Calculations on a single Sn adatom on bare NiSi(010), in the setting Pnma, whose b is the shortest axis (including any reaction with the surface) with RPBE (remark: the same calculation in r2SCAN+rVV10 missed its lab check; may include a change of the surface itself; it reacts with the surface, and a lower structure may well be missing; the thin slab distorts; the surface is metastable, as it has a lower form) yield a binding energy against the free atom (positive if bound) of 3.61 eV. Calculations on the reaction RuO4 → RuO4 (which only trades O with the surface, and is left with no bond to it) on amorphous WO3 with 4.1 OH per nm² (a model of tungsten's native oxide) (1.46 nm² cell, gas at 10 Pa) with transition-state theory on HSE06-D3(BJ)//r2SCAN+rVV10 (remark: r2SCAN+rVV10 missed its lab check on sticking probabilities; one patch of a glass that a learned potential made; the saddle covers only part of the step; the saddle may be that of another motion) yield a Arrhenius activation energy of the reaction from the adsorbed state (250 °C) of 1.25 eV, a log10 of the rate constant of the reaction from the adsorbed state in s⁻¹ (250 °C) of -0.4 and a log10 of the forward rate per site in s⁻¹, ignoring the reverse reaction (250 °C) of -7.4. Calculations on the W2N (fcc metal with ordered N in half of its octahedral holes)(001) / fcc Rh(111) junction (listed from the bottom up, matched at 5:15 surface cells, strained by up to 1.5%, each crystal's close-packed rows turned from the last one's by 4°) with LAK + Landauer transport (remark: the same calculation in r2SCAN missed its lab check on sharp joins of pure metals; an idealized interface; may not be converged) yield a specific resistance of 2.29 fΩ m², a mean electron reflection probability (incident from the lower W2N) of 56.0 %, a mean electron reflection probability (incident from the upper Rh) of 86.2 % and a Landauer conductance per area of 0.3102 ×10¹⁵ S/m². With rev-vdW-DF2, we obtain for B2 on Si-terminated NbSi2(10-12) a shortest bond from adsorbate B to surface Si of 1.87 Å, a shortest bond from adsorbate B to surface Nb of 2.33 Å and a B-B bond length within the adsorbate of 1.58 Å. With PBE0-D3(BJ)//ωB97X-D3(BJ), we obtain for the gas-phase dissociative ionization e⁻ + AlH2(PH3) → AlH(PH3) + H⁺ + 2 e⁻ (remark: not checked against measurements) a thermochemical threshold energy at 0 K of 16.06 eV. Calculations on one H2 molecule in Si44N62H26 supercell representing amorphous SiN:H with 20 at% H (at one cell's bottleneck, in a ring of 6 Si and 6 N atoms, centred 1.72 Å from the nearest atom of the undisturbed glass, closest contact H to H 1.76 Å) with r2SCAN+rVV10 (remark: the glass is a bond-switching model) yield a length of the hop over the barrier of 5.3 Å, a largest net move of an atom of the glass in the hop over the barrier of 0.1 Å, a barrier of that single hop from its shallower side (at coarser settings) of 1.38 eV and a barrier of that single hop from its deeper side (at coarser settings) of 1.52 eV. With r2SCAN meta-GGA, we obtain for the C_Si-P_Si complex in beta-N4Si3 (charge -1, C1 symmetry, local vibrational mode: the 5th highest of 5, in a phonon gap) (remark: its lab check passed, but had no case like this; may lie within the host's longitudinal optical band) a harmonic wavenumber of 762 cm-1 and a harmonic wavenumber (¹³C in place of ¹²C at the defect's C) of 756 cm-1. With LAK on r2SCAN geometries, we obtain for a Zn atom (bonded to 4 O at 1.91 to 2.06 Å) in non-crystalline In–Ga–Zn oxide with [In]:[Ga]:[Zn] = 1:1:2 (defect-free, quenched sample 4) (remark: such values missed their lab check; a learned potential made the glass) a quadrupole coupling C_Q of ⁶⁷Zn of 15.1 MHz. Calculations on the gas-phase dissociative electron attachment e⁻ + Si(vinyl)Cl → Si(vinyl)⁻ + Cl with ωB97M-V//ωB97X-D3(BJ) (remark: not checked against measurements) yield a thermochemical threshold energy at 0 K of 3.64 eV. Calculations on an O atom (neighbours Zn at 1.89 Å (which has 4 O), Zn at 1.95 Å (5 O), In at 2.02 Å (5 O); 3.09 Å from the defect) at an O vacancy (charge +2; the missing O was bonded to 1 In, 1 Ga and 2 Zn; nearest metals In at 2.4 Å, Zn at 2.4 Å, Ga at 2.6 Å, Zn at 3.0 Å and Zn at 3.2 Å) in a-InGaZnO4 cooled at a rate of 270 × 10¹² K/s (1 eV broadening, energy scale calibrated to ZnO's measured peak) with r2SCAN with half a core hole (remark: such values missed their lab check; a learned potential made the glass) yield an onset of the O K-edge absorption (where the cross-section reaches 0.25 Mb) of 530.97 eV, a centroid of the O K-edge absorption (over 528 to 548 eV) of 538.67 eV, a peak energy of the O K-edge absorption (1st of 3 peaks) of 533.8 eV, a peak energy of the O K-edge absorption (2nd of 3 peaks) of 536.3 eV and a peak energy of the O K-edge absorption (3rd of 3 peaks) of 541.8 eV. With transition-state theory on optB88-vdW//r2SCAN+rVV10 (no better than guessing on published processes), we obtain for the initial uptake of HfCl4 after the inhibitor aniline (100 Pa; a layer with a one-molecule gap in each cell wherever it stays) on clean Cu(100) surface versus an a-SiO2 surface with 4.1 OH groups per nm² (precursor at 10 Pa) (remark: r2SCAN+rVV10 missed its lab check on sticking probabilities; first steps on ideal surfaces, not a film's selectivity; one patch of a glass that a learned potential made; the limits are for a further step that takes 1 s or no time; the slab has a lower form; this approach missed its lab check on selectivity; uptake on Cu(100) may be too high) a lower limit of log10 of the uptake rate on Cu(100) over that on SiO2 (250 °C) of -7.8, a lower limit of log10 of the uptake rate on Cu(100) over that on SiO2 (350 °C) of -9.0, a upper limit of log10 of the uptake rate on Cu(100) over that on SiO2 (250 °C) of 0.0 and a upper limit of log10 of the uptake rate on Cu(100) over that on SiO2 (350 °C) of 0.1. Calculations on Ir self-diffusion along the Σ3 (111)[1-10] symmetric tilt grain boundary in fcc Ir with RPBE (remark: the same calculation in r2SCAN missed its lab check) yield a formation energy of the Ir vacancy of 1.30 eV and a formation energy of the Ir self-interstitial of 8.37 eV. With PBE0-D3(BJ)//ωB97X-D3(BJ), we obtain for gaseous SnMe2F2 (name: difluorodimethyltin) (remark: not checked against measurements) a vertical ionization energy of 10.73 eV, an adiabatic ionization energy of 10.02 eV, an adiabatic electron affinity of 0.59 eV and an anion vertical detachment energy of 2.43 eV. Calculations on the aqueous cleavage of the Ti-N bond of Ti(OH)3-NHTi(OH)3 (a cluster model of the oxidised surface of a nitride of Ti) by Cl⁻ (3 further explicit waters, etchant at 1 mol/L, a path on which the metal first binds the new group) with r2SCAN-D4/SMD//B3LYP-D4 (remark: this method missed its lab check; includes the metal's uptake of water; the metal may hold too few waters; forms with a further bridge, which can be much lower, were left out) yield a Gibbs energy of the reactant complex relative to the separated reactants (25 °C) of -22.1 kJ/mol, a Gibbs energy of the first transition state relative to the separated reactants (Ti-Cl forms, 25 °C) of 33.4 kJ/mol, a Gibbs energy of the first intermediate relative to the separated reactants (with the bond whole and a new group other than water on the metal, 25 °C) of 20.0 kJ/mol, a Gibbs energy of the second transition state relative to the separated reactants (2 H transfers, 25 °C) of 72.1 kJ/mol, a Gibbs energy of the second intermediate relative to the separated reactants (with the bond whole and a new group other than water on the metal, 25 °C) of -20.1 kJ/mol and a Gibbs energy of the third transition state relative to the separated reactants (Ti-N breaks, 25 °C) of -5.2 kJ/mol. Calculations on an orthorhombic (Pca2_1) Hf0.5Zr0.5O2(001) ferroelectric capacitor with Ti-terminated TiN(111) electrodes at zero bias (8 cation planes thick, ordered alloy, rock-salt TiN strained to fit the film, abrupt single-domain model, polarization counted from cubic fluorite, with 1/2 O removed for each outermost cation at its top interface, polarized toward the top interface, at the interface that the polarization points toward) with r2SCAN+rVV10 (remark: not checked against measurements; the film became distorted at an interface; the film reconstructed here) yield an areal density of contacts from the film's Hf to the electrode's Ti of 12.6 per nm², a shortest length of contacts from the film's Hf to the electrode's Ti of 2.89 Å and a mean length of contacts from the film's Hf to the electrode's Ti of 3.21 Å. Calculations on the gas-phase reaction [ZrMe4]2 → 2 ZrMe4 with a collision-limit estimate on ωB97M(2)//PBE0-D3(BJ) (remark: not checked against measurements; at the collision or kT/h limit) yield a log10 of an upper bound on the high-pressure rate constant in s⁻¹ (200 °C) of 13.0. Calculations on the point defect Al_Zr in hexagonal Al3Zr4 (P6/mmm) (the 2e Zr site) with r2SCAN + dilute-defect thermodynamics (remark: not checked against measurements) yield an effective formation energy at low temperature (stoichiometric crystal) of 1.64 eV. With optB88-vdW//rev-vdW-DF2, we obtain for the reaction 4/3 Al(N(CH3)2)3(g) + 1/2 [RhCl(PF3)2]2(g) → RhAl(s) + 1/3 AlCl3(g) + 2 PF3(g) + 4 CH3NCH2(g) + 2 H2(g) (remark: this method missed its lab check, putting depositions too far uphill) an electronic reaction energy of 3.91 eV, a reaction free energy with each gas at 1 bar (200 °C) of -1.69 eV, a reaction free energy with each gas at 1 bar (300 °C) of -2.68 eV and a reaction free energy with each gas at 1 bar (400 °C) of -3.66 eV. Calculations on the reaction Si2H6* → 2 SiH3* on Si-terminated TaSi2(10-12) with optB88-vdW//rev-vdW-DF2 (remark: the same calculation in rev-vdW-DF2 missed its lab check; it probably has a faster way to split; no saddle, as the path falls straight to the products) yield an energy of the proposed path's top relative to the gas-phase reactant of -0.86 eV. Calculations on the band of the wag of SiH2 bonded to two Si (one mode per cell) at the reacting site before the step SiH2* → Si* + H2(g) (bridging the two atoms of one dimer (Si and Si)) on otherwise bare Si(001)-2×1 (2.4 nm² cell) with rev-vdW-DF2 yield a harmonic wavenumber of 542 cm-1. Calculations on an O atom (neighbours Ga at 1.83 Å (which has 3 O), Zn at 2.00 Å (5 O), Ga at 2.10 Å (5 O), Zn at 2.15 Å (5 O); 3.43 Å from the defect) at an O vacancy (charge +1; the missing O was bonded to 1 In, 1 Ga and 1 Zn; nearest metals Ga at 2.0 Å, Zn at 2.2 Å, In at 2.3 Å, In at 2.9 Å and Zn at 3.2 Å) in non-crystalline In–Ga–Zn oxide with [In]:[Ga]:[Zn] = 2:1:3 with HSE06 on r2SCAN geometries (remark: a learned potential made the glass; this form is never the stable one in HSE06) yield a net s spin on the atom (in its PAW sphere) of 0.002 electrons and a net p spin on the atom (in its PAW sphere) of 0.049 electrons. With optB88-vdW//rev-vdW-DF2, we obtain for the reaction (Cp)* → cyclo[CCHCHCHCH]* + H* on N-terminated ε-TaN(10-11) (remark: the same calculation in rev-vdW-DF2 missed its lab check) an activation barrier from the adsorbed reactant of 0.78 eV. With PBEsol + a wind-force scattering model, we obtain for the Cr solute–vacancy exchange jump into a neighboring Ag site of cubic Ag (Fm-3m) (2.9 Å jump with fractional vector 0, 0.5, 0.5) (remark: the same calculation in r2SCAN missed its lab check) an electron-wind coefficient K, the wind's effective charge times the resistivity (negative if pushed along the electron flow) (current along the jump) of -119 μΩ cm. With ωB97M-V//ωB97X-D3(BJ), we obtain for gaseous Ga(NH3)⁻ (triplet, in loosely held pieces, anion of: amminegallium) (remark: the singlet is spin-contaminated, so the true gap is probably about twice this) an electronic energy of the singlet relative to the triplet of 0.15 eV. With r2SCAN+rVV10, we obtain for the reaction Zr(NMe2)4 → C8H23N4Zr* + H* (by C-H scission, on the surface's metal atoms; Zr(NMe2)4 = tetrakis(dimethylamido)zirconium) at a full inhibitor layer of acetic acid (bound by AcOH → C2H3O2* + ½ H2; 5.6 per nm²) on bare TiN(100) (1.78 nm² cell) (remark: not checked against measurements; from a constrained structure, not a true saddle) a transition-state energy (relative to the separated reactants) of 2.51 eV and a shift of the transition-state energy by the inhibitor (inhibited less uninhibited surface, each at its best site) of 4.80 eV. Calculations on the point defect N_i in cubic GaP with r2SCAN with HSE06 band edges (remark: a lower state may be missing) yield a highest stable charge of 1 e and a lowest stable charge of -1 e. With RPBE//rev-vdW-DF2, we obtain for CH3NH2* → CH2NH2* + H* on the Al-terminated Al3Ti(110) surface an activation barrier from the adsorbed reactant of 1.81 eV and an energy of the transition state relative to the gas-phase reactant of 1.24 eV. With r2SCAN meta-GGA, we obtain for an In atom (bonded to 5 O; 3.03 Å from the defect) at an O vacancy (charge +2; the missing O was bonded to 3 Ga; nearest metals Ga at 2.0 Å, Ga at 2.1 Å, Ga at 2.5 Å, In at 3.0 Å and Ga at 3.3 Å) in non-crystalline In-Ga oxide of metal composition In:Ga = 1:5 (remark: not checked against measurements; a learned potential made the glass; without the cell's charged background, about 0.2 eV higher per unit of positive charge; with the core hole its sign may differ) an initial-state In 1s binding-energy shift (relative to its element's mean in the defect-free film) of 0.25 eV and an initial-state In 1s binding-energy shift (relative to the same atom without the defect) of -0.07 eV. With HSE06 hybrid DFT, we obtain for interstitial H near the interface of HfO2/SiO2 on Si0.75Ge0.25(001) strained to Si (1.6 Å into the amorphous SiO2 from interface 1, the upper (001) face of Si0.75Ge0.25 against SiO2, bonded to 1 O at charge +1, bonded to 1 Si at charge -1) (remark: one site in one model; one charge is only metastable; a lower state of another sort isn't counted; its depth differs with its charge; this method missed its lab check) a transition level above valence band of Si0.75Ge0.25 (+1/-1) of -0.09 eV, a transition level below conduction band of Si0.75Ge0.25 (+1/-1) of 1.00 eV, a transition level above valence band of amorphous SiO2 (+1/-1) of 4.01 eV, a transition level below conduction band of amorphous SiO2 (+1/-1) of 3.46 eV, a transition level above valence band of amorphous HfO2 (+1/-1) of 3.36 eV and a transition level below conduction band of amorphous HfO2 (+1/-1) of 2.19 eV. With binary-encounter-Bethe (BEB) theory on Hartree-Fock orbitals with an ωB97M-V threshold, we obtain for gaseous SiF3(OSiH3) (name: trifluoro(siloxy)silane) (remark: not checked against measurements) a peak total electron-impact ionization cross section of 9.51 Å² and an electron energy at the peak of the ionization cross section of 97 eV. Calculations on Al/Ni-terminated NiAl(110) with one Ni atom 2.1 Å below the surface replaced by Si with RPBE on rescaled rev-vdW-DF2 geometries (remark: the same calculation in rev-vdW-DF2 missed its lab check on pure metals) yield a substitution energy (Si taken from solid Si, Ni returned to ferromagnetic solid Ni) of 1.55 eV and a segregation energy (from the like site 4.2 Å deep, negative if this site is favored) of -0.51 eV. Calculations on the reaction O-H* + HfCl4 → O-HfCl3* + HCl at a full inhibitor layer of HCOOH (bound by HCOOH + OH* → CHO2* + H2O; 6.7 per nm²), less one molecule per cell, on amorphous HfO2 with 6.7 OH per nm² (1.19 nm² cell) with rev-vdW-DF2//r2SCAN+rVV10 (remark: not checked against measurements; one patch of a glass that a learned potential made; other bonds change too) yield a reaction energy (from the separated reactants to the separated products) of 0.18 eV.